Computed values

According to PET-OMAD-S (machine-learned potential), Y₃In₂Al₃N₈ (Cm) has a volume per atom of 11.7 Å^3/atom. At the SevenNet-l3i5 (machine-learned potential) level, KBiF₄ (Cmmm) shows a volume per atom of 21.2 Å^3/atom. At the PBE level, Nb3CN2 (Pmmn) shows a volume per atom of 11.0 Å^3/atom. At the PBEsol level, TaNb₃P₄ (C2) shows a volume per atom of 15.5 Å^3/atom.